According to PBEsol on HSE06 geometries, the carbon–tin complex (C(O)–Sn(In)) in bixbyite indium oxide [Ia-3, no. 206] (charge 0, spin 1/2, on the In site with 6 O at a mean 2.18 Å, about C1 symmetry, nucleus: In with 5 O at 2.12 to 2.29 Å and 1 C at 2.40 Å, 2.4 Å from the atom with the most spin) has an e²Qq/h of ¹¹⁵In of 148 MHz and a net spin within the atom's Voronoi cell of 0.061 electrons.